Compound	Functional	Hf-C distance (reacting bond in the first reactant) [Å]	Hf-C Mayer bond order (reacting bond in the first reactant)	Hirshfeld charge on the Hf in the first reactant [e]	H-N distance (reacting bond in the second reactant) [Å]	H-N Mayer bond order (reacting bond in the second reactant)
gas-phase protolysis Hf(N(CH3)2)3Cp + N2H4 → Hf(N(CH3)2)3(NH2NH) + CpH	ωB97X-D3(BJ)	2.51	1.60	0.63	1.02	0.99